First-principles data

Sr$_3$Ir$_2$Ge$_4$ (space group C2/m) was studied in r²SCAN, where its absorption of a small sphere in water (400 to 700 nm) equals 17 μm²/μm³ and its absorption of a small sphere in water (700 to 1350 nm) equals 6.7 μm²/μm³.